First-principles data

[DFT (PBEsol)] Ba2CuPtSb2 (space group P-6m2), (0001) biaxial strain, ε = +1.5%: density of electronic states g(E) within roughly 0.2 eV on either side of the Fermi level = 0.498 states/eV per atom, E(ε) − E(0) = 6.086 meV/atom, mean in-plane normal stress in the tension-positive convention = 2.211 GPa
[DFT (r2SCAN)] C3HfSiTa2 (space group R3m): cell volume per atom = 12.1 Å^3/atom
[DFT (PBEsol)] InNiPd4 (space group Cmmm): formation enthalpy = -0.24 eV atom⁻¹
[DFT (PBEsol)] AuFe2Pd3 (space group P4/mmm), spin polarisation off: a = 2.681 Å, lattice parameter c = 11.25 Å, ρ = 12.89 g cm⁻³, average distance from each atom to its closest neighbor = 2.576 Å
[rev-vdW-DF2] Se3Sr4 (space group R-3m): K0 = 33 GPa
[DFT (r2SCAN)] BaMgO2 (space group P4/mmm): computed Eg^dir = 1.377 eV
[WC] TaRu (space group P4/mmm), at 8 GPa: density of electronic states g(E) within roughly 0.2 eV on either side of the Fermi level = 0.984 states/eV per atom, ⟨vF⟩ = 5.026 10⁵ m/s
[DFT (r2SCAN)] Sn4GeSiC2 (space group Pm): shortest Sn–X distance (X in the first shell) = 2.248 Å, longest Sn bond length in the first coordination shell = 2.872 Å